First-principles data

Co₂Fe₄Pd [I4mm], biaxially strained by +0.8% in the (110) plane / DFT-HSE06 / calculated energy gap: 0.00 eV
Al₈Cu [I4/mmm], lattice fixed to that of NbAl₈ / MS0 / mean density of states in a window of roughly ±0.2 eV centred on E_F: 0.334 states/eV per atom
MgO₈Zn₇ [Cm], +1.6% biaxial strain in (100), no Poisson relaxation / PET-OMAD-S+D3(BJ) (machine-learned potential) / strain energy: 5.604 meV/atom / average in-plane stress (tensile positive): 4.717 GPa
Pt5Cd [Cmmm] / DFT-PBEsol / formation energy from the elements: -0.14 eV/atom
AuNiSn4 [I-4m2] / BEEF-vdW / mean density of states in a window of roughly ±0.2 eV centred on E_F: 0.524 states/eV per atom
MnSe₃Ta [P2₁/m] / rVV10 / average nearest-neighbor distance at the 7-coordinate Ta site: 2.731 Å
AuFe [R3̄m], spin polarisation off / DFT-r2SCAN / mean density of states in a window of roughly ±0.4 eV centred on E_F: 2.054 states/eV per atom / ΔE relative to the FM-initialized calculation: 1569 meV per Fe atom
Cu₂GeMnS₂Te₂ [C2] / SevenNet-l3i5 (machine-learned potential) (remark: without LO-TO splitting) / highest phonon wavenumber at q = 0 (without LO–TO splitting): 290 cm⁻¹
BaF₆Si [Fm3̄m] / DFT-PBEsol / ⟨ε_∞⟩: 1.824 / orientationally averaged refractive index in the long-wavelength limit: 1.351 / birefringence n_∥ − n_⊥ relative to the optic axis: 0.000
Ba₃Mn₂O₉Sc [P3̄m1] / DFT-HSE06 (remark: not the ground state) / largest atomic spin magnetic moment: 2.872 Bohr magnetons
Hf5MoNi4 [P4/mmm] / HISS / calculated energy gap: 0.00 eV
BiH₅₆I₉N₄Si₂₄ [P1̄] / DFT-HSE06 / volume: 21.8 Å3/atom